Calculated properties

AuInO2 (#166), N at the O position, 12.5% N doping
functional: GGA-PBEsol
DOS within ~0.4 eV of E_F: 0.351 states/eV per atom

antiperovskite La3InN (Pm-3m)
functional: r²SCAN
DOS within ~0.4 eV of E_F: 0.494 states/eV per atom

Ta2Nb2AsP3 (#25)
functional: GGA-PBEsol
DOS within ~0.4 eV of E_F: 0.216 states/eV per atom

ZnPb (Pm-3m)
functional: GGA-PBE
remark: doubtful
DOS within ~0.4 eV of E_F: 0.472 states/eV per atom

WMo2ReS8 (#25), neutral H interstitial, cell size N_atoms = 24
functional: PBE+D3(BJ)
DOS within ~0.4 eV of E_F: 0.314 states/eV per atom

Mo4Al2CN (#164)
functional: GGA-PBEsol
DOS within ~0.4 eV of E_F: 0.756 states/eV per atom

Li2Zn2GaSb (Pm)
functional: PBE+D3(BJ)
DOS within ~0.4 eV of E_F: 0.185 states/eV per atom

cubic Laves phase ZrNi2
functional: AM05
DOS within ~0.4 eV of E_F: 1.015 states/eV per atom

Nb2W2SSe7 (#156), neutral W antisite on the Nb site (site 1 of 2), cell size N_atoms = 48
functional: DFT-LDA
DOS within ~0.4 eV of E_F: 0.354 states/eV per atom

HfZrSe2Te2 (Pm)
functional: rev-vdW-DF2
DOS within ~0.4 eV of E_F: 0.232 states/eV per atom

CaCuP (#194), Mg at the Cu position, substituted fraction x = 1/8
functional: DFT-LDA
remark: doubtful
DOS within ~0.4 eV of E_F: 0.233 states/eV per atom

NbSSe, sheet
functional: rSCAN
DOS within ~0.4 eV of E_F: 0.544 states/eV per atom

gallium(II) selenide (GaSe) (#194), (11-20) facet, slab thickness = 5.8 Å
functional: AM05
DOS within ~0.4 eV of E_F: 0.312 states/eV per atom

β-diniobium nitride (#162)
functional: vdW-DF-cx
DOS within ~0.4 eV of E_F: 0.428 states/eV per atom

PtCu (#156)
functional: GGA-PBE
DOS within ~0.4 eV of E_F: 0.571 states/eV per atom

HfZr3N4 (P-3m1), Ti substituting for Zr (site 1 of 3), 16.7% Ti
functional: LDA (VWN)
DOS within ~0.4 eV of E_F: 0.277 states/eV per atom

Li9Si4 (P63/mmc)
functional: PBE+D3(BJ)
DOS within ~0.4 eV of E_F: 0.202 states/eV per atom

Be24HfMn (#12), neutral Hf antisite on the Be site (site 6 of 10), cell size N_atoms = 26
functional: r²SCAN
DOS within ~0.4 eV of E_F: 0.181 states/eV per atom
electron spin polarization in an energy window around E_F: 0.47 %
net magnetic moment of the simulation cell (spin only): 2.286 Bohr magnetons
largest local magnetic moment (spin contribution): 2.673 Bohr magnetons

Hf3CN2 (#15), O at the N position (site 1 of 2), substituted fraction x = 1/12
functional: r²SCAN+D3(BJ)-ATM
DOS within ~0.4 eV of E_F: 0.224 states/eV per atom

TlPb (#166), Ga at the Tl position, 25% Ga doping
functional: SCAN
DOS within ~0.4 eV of E_F: 0.433 states/eV per atom

B2 YRh, Ir at the Rh position, 12.5% Ir doping
functional: GGA-PBEsol
remark: doubtful: the k-mesh, or the interpolation on it, may be too coarse
DOS within ~0.4 eV of E_F: 0.482 states/eV per atom

AgAl3 (#65), neutral Al antisite on the Ag site, cell size N_atoms = 32
functional: GGA-PBE
DOS within ~0.4 eV of E_F: 0.359 states/eV per atom

Ge7C (C2/m)
functional: GGA-PBE
DOS within ~0.4 eV of E_F: 0.116 states/eV per atom

NbWSe3Te (#156), vanadium at the Nb position, substituted fraction x = 1/4
functional: r²SCAN
DOS within ~0.4 eV of E_F: 0.252 states/eV per atom
electron spin polarization in an energy window around E_F: -28.37 %
net magnetic moment of the simulation cell (spin only): 3.607 Bohr magnetons
largest local magnetic moment (spin contribution): 1.465 Bohr magnetons